Computed values

compound & system & functional & result \\
\hline
AlN & point defect Au$_\text{Al}$, charge 0, spin 1, about C1 symmetry, nucleus: Al with 4 N at 1.87 to 1.90 Å, 3.14 Å from the atom with the most spin & PBEsol on HSE06 geometries & ²⁷Al C$_{Q}$ 3.05 MHz; Voronoi atomic spin population ρ 0.004 electrons \\
corundum (Al$_{2}$O$_{3}$) & nearest-neighbor N$_\text{O}$–Zn$_\text{Al}$ pair, charge -1, spin 1/2, about C1 symmetry, nucleus: Al with 5 O at 1.87 to 1.98 Å and 1 N at 1.88 Å, 1.88 Å from the atom with the most spin & HSE06 & ²⁷Al C$_{Q}$ -6.19 MHz; electric field gradient asymmetry parameter 0.36; Voronoi atomic spin population ρ 0.002 electrons; l = 0 projected spin population in the atom's PAW sphere -0.003 electrons; p-orbital spin population in the atom's PAW sphere -0.003 electrons; d-orbital spin population in the atom's PAW sphere 0.002 electrons \\